| Compound | Space group | Theory | ΔE_f [eV per atom] |
|---|---|---|---|
| CaCoB4 | Cmmm | GGA-PBEsol | -0.40 |
| Br5 In1 Na4 | I4/m, No. 87 | vdW-DF-cx | -1.40 |
| H4 Li2 Ni1 | P4/mmm, No. 123 | r²SCAN | -0.31 |
| Co2 Fe1 Ti1 | Fm-3m, No. 225 | r²SCAN | -0.31 |